Simulation summary

Q: What does DFT (r2SCAN) give for Co1 Si1 Sm1 in P4/nmm (no spin)?
A: The E_f is -0.67 eV atom⁻¹.